orthorhombic NaCa$_{2}$ReN$_{4}$ [Pmn2$_{1}$] | r²SCAN | average Bader volume per Na atom: 9.3 Å^3 | average Bader volume per Ca atom: 13.5 Å^3 | average Bader volume per Re atom: 13.3 Å^3 | average Bader volume per N atom: 20.2 Å^3
monoclinic Nb$_{4}$CN [C2/m] | r²SCAN | average Bader volume per Nb atom: 15.5 Å^3 | average Bader volume per C atom: 11.1 Å^3 | average Bader volume per N atom: 10.2 Å^3
InVO2 [C2/m] | r2SCAN+U | average Bader volume per In atom: 19.6 Å^3 | average Bader volume per V atom: 7.9 Å^3 | average Bader volume per O atom: 12.2 Å^3
orthorhombic BaRhZn$_{2}$ [Cmcm] | r²SCAN | average Bader volume per Ba atom: 28.6 Å^3 | average Bader volume per Rh atom: 23.5 Å^3 | average Bader volume per Zn atom: 19.5 Å^3
monoclinic C$_{19}$H$_{15}$NOS$_{2}$ [P2$_{1}$] | r2SCAN+rVV10 | average Bader volume per C atom: 10.6 Å^3 | average Bader volume per H atom: 6.4 Å^3 | average Bader volume per O atom: 18.3 Å^3 | average Bader volume per N atom: 14.5 Å^3 | average Bader volume per S atom: 25.1 Å^3
orthorhombic Ti$_{6}$ZnC$_{4}$ [Cmcm] | r²SCAN | average Bader volume per Ti atom: 9.4 Å^3 | average Bader volume per Zn atom: 21.3 Å^3 | average Bader volume per C atom: 13.3 Å^3
rhombohedral Ca$_{2}$Pd$_{3}$Bi [R$\bar{3}$m] | r²SCAN | average Bader volume per Ca atom: 14.4 Å^3 | average Bader volume per Pd atom: 23.5 Å^3 | average Bader volume per Bi atom: 27.2 Å^3
orthorhombic CsAuPo [Pmma] | r2SCAN+rVV10 | average Bader volume per Cs atom: 39.9 Å^3 | average Bader volume per Au atom: 31.6 Å^3 | average Bader volume per Po atom: 49.4 Å^3
Be2Te7Cl6 [Pnnm] | r2SCAN+rVV10 | average Bader volume per Be atom: 1.8 Å^3 | average Bader volume per Te atom: 35.4 Å^3 | average Bader volume per Cl atom: 31.0 Å^3
CuGe3Se4 [Pmn21] | r²SCAN | average Bader volume per Cu atom: 14.9 Å^3 | average Bader volume per Ge atom: 19.4 Å^3 | average Bader volume per Se atom: 27.6 Å^3
orthorhombic SrRhPt [Imma] | r²SCAN | average Bader volume per Sr atom: 16.5 Å^3 | average Bader volume per Rh atom: 19.6 Å^3 | average Bader volume per Pt atom: 21.9 Å^3
La4AsPTe2 [P2/m] | r2SCAN+rVV10 | average Bader volume per La atom: 23.7 Å^3 | average Bader volume per As atom: 35.4 Å^3 | average Bader volume per P atom: 33.6 Å^3 | average Bader volume per Te atom: 42.2 Å^3